Calculated properties

[r²SCAN+rVV10] tetragonal Hf2Ge2TeSe (P4mm): bulk modulus = 69 GPa
[r²SCAN] tetragonal CrTi4N5 (I4/mmm): bulk modulus = 288 GPa
[r²SCAN+U] Ba2Fe2O5 (P21): bulk modulus = 85 GPa
[r²SCAN] trigonal Rb2Mg7Mo12O32 (P-3m1): bulk modulus = 135 GPa
[r²SCAN] tetragonal BaCu2Se2 (I4/mmm): bulk modulus = 62 GPa
[r²SCAN+rVV10] orthorhombic KTcO4 (Pbcn): bulk modulus = 24 GPa
[r²SCAN+rVV10] trigonal NaPbLaIr6B7N7Te12 (P3): bulk modulus = 56 GPa
[r²SCAN] monoclinic Ru3Zn (P21/m): bulk modulus = 244 GPa
[r²SCAN] bismuth iron garnet (Bi3Fe5O12): bulk modulus = 134 GPa
[r²SCAN] cubic Ca3Ir4Ge13 (Pm-3n): bulk modulus = 108 GPa
[r²SCAN] tetragonal YRu2Ge2 (I4/mmm): bulk modulus = 147 GPa
[r²SCAN] rhombohedral Cs4Ge4Ta2O15 (R-3m): bulk modulus = 70 GPa